Computed values

We ran PBEsol on a sheet of MoTe2 (+0.75% uniaxial strain in its plane, at right angles to a shortest lattice vector) and found that its density of states within about 0.2 eV of the Fermi energy is 0.245 states/eV per atom.